compound  symmetry  system  theory  remark  computed band-gap energy [eV]  expt.
NiMoTiHf  P4mm  -  HISS+SOC  -  0.0  -
(112̄0) Cu₄ScP₂ surface  R3̄m  t_film = 9.8 Å  HSE06  -  0.0  -
Ru₂YGeSi  -  (100)-oriented film, thickness of about 8 Å, with substitution of the outermost Ru by Fe  PBEsol  -  0.0  -
(100) Pd₈Fe₂Cr surface  C2/m  t_film = 13.2 Å  HISS  not the ground state  0.0  -
Sc4Ru3Si  P4/mmm  (110) surface, 11.4 Å film  BLYP  -  0.0  -
ZnIr₂Hf  Fm3̄m  -  vdW-DF3-opt2  -  0.0  -
(101̄0) Ga₃Rh₂Ru surface  P3̄m1  t_film = 7.3 Å  PBEsol  -  0.0  -
(101) Cu₄Ni surface  I4/mmm  t_film = 5.0 Å  HSE06  -  0.0  bulk Cu0.8Ni0.2 (alloy): band gap = 0 eV (metallic, no gap)
(110) CuTi₃ surface  P4/mmm  t_film = 8.1 Å  PBEsol  -  0.0  -
(010) double perovskite YSr₂SbO₆ surface  -  t_film = 11.7 Å  HSE06  -  3.9  -
Ba2Ca2Sn2As3P  Cm  -  HSE06  -  1.1  -
Ag₂Pd₅  C2/c  -  r2SCAN+SOC  -  0.0  -
SnPb₂CaTe₃S  Pm  -  HSE06  -  1.1  -
Cu₂Ag₂Ba₂SeS₃  Cm  -  HSE06  -  2.1  -
(010) K₂S₂O₅ surface  P2₁/m  t_film = 6.1 Å  HISS  -  5.3  -
(110) HfFe₂F₈ surface  I4̄2m  t_film = 3.5 Å  HISS  doubtful: the run may have ended in a false, metastable or unconverged electronic or spin state  4.5  -